With DFT-r2SCAN, we obtain for C8H6Te2 (space group P2_1/c) (at a pressure of 1.5 GPa) a hole mass (harmonic mean over directions) of 0.887 m_e.

Calculations on TeO3 (space group R-3c) (-0.8% uniaxial strain along [0001]) with DFT-PBEsol yield a hole mass (harmonic mean over directions) of 2.611 m_e, an energy relative to the unstrained cell of 0.435 meV/atom and a uniaxial stress, positive in tension of -1.480 GPa.

With DFT (LDA), we obtain for a two-dimensional structure of Sn2SeTe (under an in-plane biaxial strain of +2%) a hole mass (harmonic mean over directions) of 0.323 m_e.

Calculations on C6H22Br4N2Sn (space group P-1) (at a pressure of 2 GPa) with DFT (LDA) yield a hole mass (harmonic mean over directions) of 2.167 m_e.

Calculations on C14H8N2 (space group P2_1) (at a pressure of 1.5 GPa) with r2SCAN+rVV10 (remark: doubtful: this method may have relaxed the cell to another structure than the given one) yield a hole mass (harmonic mean over directions) of 2.134 m_e.

With r2SCAN+D3(BJ), we obtain for PtHf2S2Se4 (space group Cm) (-2% axial strain in the [001] direction) (remark: doubtful) a hole mass (harmonic mean over directions) of 0.425 m_e.

Calculations on Zn4PbS3Se2 (space group Imm2) with r2SCAN+rVV10 yield a hole mass (harmonic mean over directions) of 0.395 m_e.

With TM, we obtain for ZrK2I4Br2 (space group I4/m) a hole mass (harmonic mean over directions) of 0.680 m_e.

Calculations on TaBiBa2O6 (space group Pmm2) (-1% axial strain in the [010] direction) with rSCAN (remark: doubtful) yield a hole mass (harmonic mean over directions) of 1.119 m_e.

Calculations on LiBa2O6I (space group Fm-3m) with DFT-HSE06 (remark: doubtful) yield a hole mass (harmonic mean over directions) of 1.719 m_e.

Calculations on TiBa2GeO6 (space group P4/mmm) with DFT-r2SCAN (remark: doubtful) yield a hole mass (harmonic mean over directions) of 1.167 m_e.

With MS0, we obtain for CaK2Se2 (space group P-3m1) (+0.8% biaxial strain in the (10-10) plane) (remark: doubtful) a hole mass (harmonic mean over directions) of 2.614 m_e.

Calculations on C12H12S4 (space group P2_1/c) (at a pressure of 2 GPa) with DFT (LDA) yield a hole mass (harmonic mean over directions) of 0.597 m_e.

With rVV10, we obtain for beta-tetrathiafulvalene (C6H4S4) (at a pressure of 0.5 GPa) a hole mass (harmonic mean over directions) of 2.334 m_e.

Calculations on C13H10N4S5 (space group C2) with r2SCAN+D3(BJ) yield a hole mass (harmonic mean over directions) of 3.693 m_e.

With DFT-PBEsol, we obtain for Pb5SSe4 (space group Immm) (remark: doubtful) a hole mass (harmonic mean over directions) of 0.106 m_e.

With DFT-r2SCAN, we obtain for AgAlTiTe4 (space group I-4) (remark: doubtful) a hole mass (harmonic mean over directions) of 0.650 m_e.

Calculations on PdBa2S (space group Imma) with DFT-r2SCAN yield a hole mass (harmonic mean over directions) of 0.152 m_e and an energy relative to the R-3m order of -7.538 meV/atom.

With PBEsol+D3(BJ), we obtain for Al3NO7 (space group R3m) (remark: doubtful) a hole mass (harmonic mean over directions) of 3.522 m_e.

With DFT-PBEsol, we obtain for NbTaAl2O8 (space group Cm) (ε_biax = -3% in the (100) plane) (remark: doubtful) a hole mass (harmonic mean over directions) of 3.349 m_e.

With DFT-r2SCAN, we obtain for Ga4Sb3As7 (space group R3) (remark: doubtful: the gap is so narrow that the bands may be inverted) a hole mass (harmonic mean over directions) of 0.309 m_e.

With rMGGAC, we obtain for TaRb3Te4 (space group I-43m) a hole mass (harmonic mean over directions) of 0.971 m_e.

Calculations on C18H8S4 (space group P2_1/c) with DFT (LDA) yield a hole mass (harmonic mean over directions) of 1.574 m_e.

Calculations on Mg3Sr2BaO6 (space group C2) ([100]–[010] shear strain: +3%) with DFT-r2SCAN yield a hole mass (harmonic mean over directions) of 2.905 m_e, an energy relative to the unstrained cell of 1.875 meV/atom and a shear stress of 1.264 GPa.